Computed values

formula  symmetry  method  remark  mixing energy relative to WO$_3$ and MoO$_3$ in the Pbcm structure [meV atom⁻¹]
ordered Mo$_{0.75}$W$_{0.25}$O$_3$  Pm  PET-OMAD-S (machine-learned potential)  doubtful: the cell and its end members may not have kept one structure  2.027